First-principles data

| compound | system | theory | remark | result |
|---|---|---|---|---|
| gas-phase reaction Bi(OEt)3 + NH3 → Bi(NH2)(OEt)2 + EtOH | - | ωB97M-V//PBE0-D3(BJ) | not checked against measurements; the saddle lies below the separated products; the barrier from the reactants' complex may be much higher | single-step enthalpy barrier at 298 K from separated reactants 34.7 kJ/mol; Gibbs free energy of activation at 298 K and 1 bar (one step, relative to separated reactants) 83 kJ/mol; Gibbs free energy of activation at 500 K and 1 bar (one step, relative to separated reactants) 117 kJ/mol; Gibbs free energy of activation at 700 K and 1 bar (one step, relative to separated reactants) 150 kJ/mol |
| Ru_i in a-SiBCN:H (8% H) | charge -1, Fermi level at mid-gap, mean over cells' lowest sites | PBEsol on r2SCAN geometries | not checked against measurements; the glass is a bond-switching model; the guest binds to a flaw of the glass in some cells; the glass settled further in some cells; this method may prefer other sites | solution energy relative to bulk Ru 1.66 eV; solution energy with a gas-phase Ru atom as reference -6.11 eV |
| CH3NH2 on Mo(321) | - | rev-vdW-DF2 | - | ΔE_ZPE upon adsorption 0.07 eV; net Bader charge of the adsorbate 0.03 e; adsorption-induced work function change at a coverage of one adsorbate per 1.11 nm² -0.74 eV; top harmonic vibrational frequency of the adsorbed species 3380 cm^-1 |
| gas-phase reaction ZrF4(py) → ZrF4 + pyridine | py: pyridine | ωB97M-V//PBE0-D3(BJ) | not checked against measurements | bond dissociation enthalpy at 298 K 102.0 kJ/mol; G(products) − G(reactants) at 298 K and 1 bar 59 kJ/mol; G(products) − G(reactants) at 500 K and 1 bar 27 kJ/mol; G(products) − G(reactants) at 700 K and 1 bar -4 kJ/mol |
| Ir2 supported on (2×1)-reconstructed Si0.5Ge0.5(100) with a single H bonded to each atom of every surface dimer | lowest form found, including any reaction with the surface | r2SCAN+rVV10 | it reacts with the surface, and a lower structure may well be missing | shortest Ir-Ir distance in the cluster 2.99 angstrom; shortest adsorbate–H(surface) distance 1.61 angstrom; Bader net charge on the supported cluster (positive = electron-deficient) -2.68 e; net Hirshfeld spin moment of the cluster 0.0 μB; cluster/support interaction energy with the isolated cluster kept at its adsorbed geometry (positive for attraction) 10.66 eV |
| the reaction SiCl2F* → SiClF* + Cl* on Si-terminated tetragonal WSi2(112) | - | harmonic transition-state theory on r2SCAN+rVV10//rev-vdW-DF2 | the same calculation in rev-vdW-DF2 missed its lab check on barriers; the saddle has no imaginary mode on a rigid slab; the surface itself rearranges | log₁₀ of the forward rate constant kf (s⁻¹) at 200 °C 11.0; log₁₀ of the forward rate constant kf (s⁻¹) at 300 °C 11.2; log₁₀ of the forward rate constant kf (s⁻¹) at 400 °C 11.4; log10 of the reverse rate constant in s⁻¹ at 300 °C, per site at unit coverages 7.9 |
| WCl6 adsorbed on fluorinated monoclinic HfO2(-111), with 18.3 F per nm² | coverage 0.76 per nm², intact | HSE06-D3//r2SCAN+rVV10 | not checked against measurements; the surface is metastable, as it has a lower form | adsorption energy, negative when adsorption is favourable -0.72 eV |
| gaseous HfEtCl2⁻ | singlet, anion of: dichloro(ethyl)hafnium | ωB97X-D3(BJ) | - | stockholder (Hirshfeld) charge on Hf 0.05 e; Hirshfeld fragment charge of C2H5 -0.36 e; net charge on each Cl atom from Hirshfeld population analysis -0.34 e |
| amorphous In-Ga-O with In:Ga = 1:1 | In atom (bonded to 5 O; 2.83 Å from the defect) at interstitial H (charge +1; as a hydroxyl; nearest metals In at 2.6 Å, In at 2.7 Å, Ga at 2.8 Å, In at 2.8 Å and Ga at 2.9 Å) | LAK on r2SCAN geometries | such values missed their lab check, which had only other elements; a learned potential made the glass | C_Q (e²qQ/h) of ¹¹⁵In 283 MHz |
| diffusion of Se along the fcc Ag Σ5 (210)[001] symmetric tilt GB | - | r²SCAN | this method missed its lab check | substitutional selenium energy relative to the most stable selenium state there 0.00 eV; ΔE of the Se interstitial or interstitialcy vs. the most stable Se configuration there 0.29 eV |
| amorphous In-Ga-Zn-O (In:Ga:Zn = 1:4:1) | Zn atom (neighbours O at 1.92, 1.98, 2.02 and 2.04 Å; nearest metal Ga at 2.89 Å; 4.64 Å from the defect) at an O vacancy holding two H (charge +1; as H2; the missing O was bonded to 3 Ga; nearest metals Ga at 1.9 Å, Ga at 2.4 Å, Ga at 2.8 Å, Ga at 3.0 Å and Ga at 3.2 Å) | LAK on r2SCAN geometries | a learned potential made the glass; this form is never the stable one in HSE06 | s-orbital spin population in the atom's PAW sphere 0.002 electrons; p-orbital spin population in the atom's PAW sphere 0.001 electrons; net spin of d character in the atom's projector augmented-wave sphere 0.001 electrons |
| amorphous Ga-Zn oxide (Ga:Zn = 1:1) | O atom (bonded to 1 Ga and 2 Zn; 3.10 Å from the defect) at an O vacancy holding one H (charge +1; as H on metal; the missing O was bonded to 2 Ga and 2 Zn; nearest metals Zn at 1.6 Å, Zn at 1.9 Å, Ga at 3.1 Å, Zn at 3.1 Å and Ga at 3.2 Å) | r²SCAN | such values missed their lab check; a learned potential made the glass; includes a lasting rearrangement of the glass | ¹⁷O NMR quadrupolar coupling parameter C_Q 3.97 MHz; electric field gradient asymmetry parameter 0.57 |